Computed values

r2SCAN with half a core hole run on reduced-density amorphous InGaZnO4 (ρ = 4.75 g cm⁻³), O atom (neighbours Zn at 1.98 Å (which has 4 O), In at 2.10 Å (4 O), Zn at 2.11 Å (4 O), In at 2.17 Å (5 O); 2.49 Å from the defect) at an O vacancy (charge +2; the missing O was bonded to 1 In, 1 Ga and 1 Zn; nearest metals Ga at 2.1 Å, In at 2.5 Å, Zn at 2.5 Å, In at 3.3 Å and Ga at 3.4 Å), 1 eV broadening, energy scale calibrated to ZnO's measured peak (remark: such values missed their lab check; a learned potential made the glass) finished: X-ray absorption onset E_onset at the O K edge (0.25 Mb criterion) = 531.40 eV, O K-edge XAS centroid (528–548 eV) = 538.59 eV, O K-edge XAS peak position (1st of 3 peaks) = 534.2 eV, O K-edge absorption peak energy (2nd of 3 peaks) = 538.9 eV, O K-edge XANES peak position (peak 3 of 3) = 543.6 eV
LAK with a full core hole on r2SCAN geometries run on amorphous In-Zn oxide (In:Zn = 5:1), O atom (neighbours In at 2.10 Å (which has 6 O), In at 2.15 Å (5 O), In at 2.15 Å (6 O), In at 2.34 Å (6 O)), defect-free, quenched sample 4, 1 eV broadening, energy scale calibrated to ZnO's measured peak (remark: such values missed their lab check; a learned potential made the glass) finished: X-ray absorption onset E_onset at the O K edge (0.25 Mb criterion) = 531.87 eV, O K-edge XAS centroid (528–548 eV) = 538.19 eV, O K-edge XAS peak position (1st of 3 peaks) = 534.3 eV, O K-edge absorption peak energy (2nd of 3 peaks) = 538.6 eV, O K-edge XANES peak position (peak 3 of 3) = 540.4 eV